Cd–InGaAs2(110) interface by r2SCAN with HSE06 band edges (remark: this method failed a lab check: a barrier's change between two contacts on one III–V crystal; this method failed a lab check: a barrier's change between two nitrides or other such compounds on Si or Ge) → n-type Schottky barrier 0.114 eV, p-type Schottky barrier 0.405 eV
Ti2AlN(0001)/AlP(110) Schottky contact, coincidence cell 2 by r2SCAN+rVV10 with HSE06 band edges (remark: this method failed a lab check: a barrier's change between two metals on one substrate) → n-type Schottky barrier 0.425 eV, p-type Schottky barrier 1.84 eV
Ag2F(01-11)/HfSe3(001) Schottky contact by r2SCAN+rVV10 with HSE06 band edges (remark: this method failed a lab check: a barrier's change between two metals on one substrate) → n-type Schottky barrier 0.506 eV, p-type Schottky barrier 0.320 eV
Pd(111)/rock salt-type BaO(001) stack by r2SCAN+rVV10 with HSE06 band edges → n-type Schottky barrier 1.95 eV
Nb(100)/SrWO4(001) Schottky contact by r2SCAN+rVV10 with HSE06 band edges (remark: this method failed a lab check: a barrier's change between two metals on one substrate) → n-type Schottky barrier 0.861 eV, p-type Schottky barrier 5.09 eV
Sr–SiGe(110) interface by r2SCAN with HSE06 band edges → n-type Schottky barrier 0.674 eV, p-type Schottky barrier 0.360 eV
Im-3m V(100) on Fm-3m MgO(100) by r2SCAN+rVV10 with HSE06 band edges (remark: this method failed a lab check: a barrier's change between two metals on one substrate) → n-type Schottky barrier 1.64 eV, p-type Schottky barrier 5.05 eV
Ni3Sn4(100)/BaH2(001) Schottky contact, coincidence cell 4 by r2SCAN+rVV10 with HSE06 band edges (remark: this method failed a lab check: a barrier's change between two metals on one substrate) → n-type Schottky barrier 1.43 eV, p-type Schottky barrier 2.45 eV